{"formula": "As-doped 2H-WSe2 (P63/mmc) with 2.08% of Se sites substituted (6.7×10²⁰ cm⁻³)", "case": "layered bulk, neutral dopants in a periodic supercell, undoped r2SCAN+rVV10 lattice parameters, without SOC", "xc": "r²SCAN on r²SCAN+rVV10 geometries", "remark": "the same calculation in HSE06 missed its lab check", "c-axis optical effective mass of the pure host with the Fermi level rigidly shifted to give the same hole density [m_0]": 1.19, "optical effective mass perpendicular to the c axis of the undoped host in the rigid-band approximation at the same hole concentration [m_0]": 0.754}
{"formula": "R3m InGaZnO4 with 25% of the In atoms replaced by Hf (3.1×10²¹ cm⁻³)", "case": "crystalline, Ga and Zn in distinct layers, ordered neutral dopants, lattice constants fixed at pristine r2SCAN values, SOC neglected", "xc": "LAK on r²SCAN geometries", "remark": "the same calculation in HSE06 missed its lab check", "free-carrier optical mass for light polarised along c (rigid-band host, equal electron concentration) [m_0]": 0.960, "free-carrier optical mass for light polarized perpendicular to c (rigid-band host, equal electron concentration) [m_0]": 0.555}
{"formula": "Ta-doped 2H-WSe2 (P63/mmc) with 2% of W sites substituted (3.2×10²⁰ cm⁻³)", "case": "layered bulk, neutral dopants in a periodic supercell, undoped r2SCAN+rVV10 lattice parameters, without SOC", "xc": "TASK on r²SCAN+rVV10 geometries", "remark": "the same calculation in HSE06 missed its lab check", "c-axis optical effective mass of the pure host with the Fermi level rigidly shifted to give the same hole density [m_0]": 0.917, "optical effective mass perpendicular to the c axis of the undoped host in the rigid-band approximation at the same hole concentration [m_0]": 0.777}
{"formula": "InGaZnO4 (R3m) doped with lutetium to 7.7×10²⁰ atoms/cm³ (6.25% of the zinc sites)", "case": "crystalline, Ga and Zn in distinct layers, ordered neutral dopants, lattice constants fixed at pristine r2SCAN values, SOC neglected", "xc": "LAK on r²SCAN geometries", "remark": "the same calculation in HSE06 missed its lab check", "free-carrier optical mass for light polarised along c (rigid-band host, equal electron concentration) [m_0]": 0.400, "free-carrier optical mass for light polarized perpendicular to c (rigid-band host, equal electron concentration) [m_0]": 0.391}
{"formula": "4H polytype of SiC (P6₃mc) in which arsenic occupies 0.781% of the silicon sites (3.8×10²⁰ dopants per cm³)", "case": "neutral dopant in a periodic supercell, quasi-cubic site with 4 C neighbors, undoped r2SCAN lattice parameters, 3m site symmetry, without SOC", "xc": "r2SCAN", "remark": "the same calculation in HSE06 missed its lab check; another form is close in energy, and other methods may prefer it", "free-carrier optical mass for light polarised along c (rigid-band host, equal electron concentration) [m_0]": 0.450, "free-carrier optical mass for light polarized perpendicular to c (rigid-band host, equal electron concentration) [m_0]": 0.389}
{"formula": "2H polytype of MoSe2 (P63/mmc) with vanadium replacing 12.5% of the molybdenum (2.0×10²¹ dopant atoms per cm³)", "case": "layered bulk, neutral dopants in a periodic supercell, undoped r2SCAN+rVV10 lattice parameters, without SOC", "xc": "TASK on r²SCAN+rVV10 geometries", "remark": "the same calculation in HSE06 missed its lab check", "c-axis optical effective mass of the pure host with the Fermi level rigidly shifted to give the same hole density [m_0]": 1.59, "optical effective mass perpendicular to the c axis of the undoped host in the rigid-band approximation at the same hole concentration [m_0]": 0.857}
{"formula": "Si3Ge (P-4m2) with Sb on 2.08% of the Ge sites (2.5×10²⁰ cm⁻³)", "case": "ordered alloy, periodic array of neutral dopants, at the undoped r2SCAN lattice, no spin-orbit coupling", "xc": "r2SCAN", "remark": "the same calculation in HSE06 missed its lab check", "free-carrier optical mass for light polarised along c (rigid-band host, equal electron concentration) [m_0]": 0.328, "free-carrier optical mass for light polarized perpendicular to c (rigid-band host, equal electron concentration) [m_0]": 0.521}
{"formula": "P63mc phase of ZnO incorporating 2.6×10²¹ Y atoms per cm³ in place of 6.25% of its Zn atoms", "case": "periodic dopants in charge state q = 0, undoped lattice parameters from r2SCAN, w/o SOC", "xc": "LAK on r²SCAN geometries", "remark": "the same calculation in HSE06 missed its lab check", "free-carrier optical mass for light polarised along c (rigid-band host, equal electron concentration) [m_0]": 0.567, "free-carrier optical mass for light polarized perpendicular to c (rigid-band host, equal electron concentration) [m_0]": 0.586}
{"formula": "As-doped 2H-WSe2 (P63/mmc) with 1.56% of Se sites substituted (5.0×10²⁰ cm⁻³)", "case": "layered bulk, neutral dopants in a periodic supercell, undoped r2SCAN+rVV10 lattice parameters, without SOC", "xc": "TASK on r²SCAN+rVV10 geometries", "remark": "the same calculation in HSE06 missed its lab check", "c-axis optical effective mass of the pure host with the Fermi level rigidly shifted to give the same hole density [m_0]": 1.17, "optical effective mass perpendicular to the c axis of the undoped host in the rigid-band approximation at the same hole concentration [m_0]": 0.732}
{"formula": "P-doped 2H-MoSe2 (P63/mmc) with 2.08% of Se sites substituted (6.7×10²⁰ cm⁻³)", "case": "layered bulk, neutral dopants in a periodic supercell, undoped r2SCAN+rVV10 lattice parameters, without SOC", "xc": "TASK on r²SCAN+rVV10 geometries", "remark": "the same calculation in HSE06 missed its lab check", "c-axis optical effective mass of the pure host with the Fermi level rigidly shifted to give the same hole density [m_0]": 1.22, "optical effective mass perpendicular to the c axis of the undoped host in the rigid-band approximation at the same hole concentration [m_0]": 0.854}
{"formula": "Nb-doped 2H-WS2 (P63/mmc) with 4.17% of W sites substituted (7.7×10²⁰ cm⁻³)", "case": "layered bulk, neutral dopants in a periodic supercell, undoped r2SCAN+rVV10 lattice parameters, without SOC", "xc": "TASK on r²SCAN+rVV10 geometries", "remark": "the same calculation in HSE06 missed its lab check", "c-axis optical effective mass of the pure host with the Fermi level rigidly shifted to give the same hole density [m_0]": 0.923, "optical effective mass perpendicular to the c axis of the undoped host in the rigid-band approximation at the same hole concentration [m_0]": 0.698}
{"formula": "SnO2 (tetragonal, P42/mnm) with 4.17% As occupancy of the Sn site (1.1×10²¹ cm⁻³)", "case": "periodic dopants in charge state q = 0, undoped lattice parameters from r2SCAN, w/o SOC", "xc": "HSE06 on r²SCAN geometries", "remark": "this method missed its lab check", "free-carrier optical mass for light polarised along c (rigid-band host, equal electron concentration) [m_0]": 0.338, "free-carrier optical mass for light polarized perpendicular to c (rigid-band host, equal electron concentration) [m_0]": 0.416}